{"formula": "monoclinic HfS9SeSn4", "sg": "No. 8", "xc": "r2SCAN+D3(BJ)-ATM", "remark": "doubtful", "harmonic average of the effective mass of holes over crystal directions [m_e]": 0.482}
{"formula": "monoclinic In2Te5", "sg": "No. 12", "xc": "r2SCAN+D3(BJ)", "remark": "doubtful", "harmonic average of the effective mass of holes over crystal directions [m_e]": 0.305}
{"formula": "trigonal Cd2MgSTe2", "sg": "No. 156", "xc": "r2SCAN+D4", "harmonic average of the effective mass of holes over crystal directions [m_e]": 0.319}
{"formula": "monoclinic HfMg3N6Zr2", "sg": "No. 12", "xc": "DFT (r2SCAN)", "harmonic average of the effective mass of holes over crystal directions [m_e]": 0.498, "G_Hill [GPa]": 138.4, "Hill Young's modulus E_H [GPa]": 335.8, "alloy formation enthalpy from the R-3m parent compounds MgHfN2 and MgZrN2 [meV/atom]": 1.243, "Poisson's ratio (Hill)": 0.213, "longitudinal sound speed in the polycrystalline material [km/s]": 7.748}
{"formula": "rhombohedral Ge2O3", "sg": "No. 148", "xc": "r2SCAN+rVV10", "harmonic average of the effective mass of holes over crystal directions [m_e]": 0.676}
{"formula": "trigonal Ca2In2S5", "sg": "No. 164", "case": "two-dimensional structure, 2 monolayers", "xc": "mTASK", "harmonic average of the effective mass of holes over crystal directions [m_e]": 0.658}
{"formula": "tetragonal BiOS", "sg": "No. 139", "xc": "DFT (PBEsol)", "remark": "doubtful: the gap is so narrow that the bands may be inverted", "harmonic average of the effective mass of holes over crystal directions [m_e]": 0.256}
{"formula": "monoclinic S3Sc4SeTe2", "sg": "No. 8", "xc": "rVV10", "remark": "doubtful: the gap is so narrow that the bands may be inverted", "harmonic average of the effective mass of holes over crystal directions [m_e]": 0.454}
{"formula": "tetragonal Al3As4S16Sc", "sg": "No. 82", "xc": "DFT (PBEsol)", "remark": "doubtful", "harmonic average of the effective mass of holes over crystal directions [m_e]": 1.502}
{"formula": "BaSrTi2O6", "sg": "R3m", "xc": "DFT (LDA)", "remark": "doubtful", "harmonic average of the effective mass of holes over crystal directions [m_e]": 1.121}
{"formula": "monoclinic Al3InLa4Se8", "sg": "No. 8", "xc": "DFT (r2SCAN)", "harmonic average of the effective mass of holes over crystal directions [m_e]": 0.378, "alloy formation enthalpy from the Pmc21 parent compounds LaInSe2 and LaAlSe2 [meV/atom]": 2.783}
{"formula": "Cs4TlCl5", "sg": "I4", "xc": "DFT (PBEsol)", "remark": "doubtful", "harmonic average of the effective mass of holes over crystal directions [m_e]": 2.020}
{"formula": "orthorhombic Br2CuLi4N", "sg": "No. 71", "xc": "WC", "remark": "doubtful", "harmonic average of the effective mass of holes over crystal directions [m_e]": 1.116}
{"formula": "orthorhombic BaBi4Ca4S2Sr3", "sg": "No. 38", "xc": "DFT (PBEsol)", "harmonic average of the effective mass of holes over crystal directions [m_e]": 0.348, "alloy formation enthalpy from the I4/mmm parent compounds Sr2Ca2Bi2S and Ba2Ca2Bi2S [meV/atom]": 1.962}
{"formula": "monoclinic Au2Ba4BrClS4", "sg": "No. 10", "xc": "DFT (PBEsol)", "remark": "doubtful: the cells may differ in a second way, such as a distortion that only some of them made, so their differences needn't come from the stated change", "harmonic average of the effective mass of holes over crystal directions [m_e]": 1.040}
{"formula": "Sn2ZnO3", "sg": "Pmn21", "case": "sheet, 1 layer", "xc": "rVV10", "remark": "doubtful", "harmonic average of the effective mass of holes over crystal directions [m_e]": 2.069}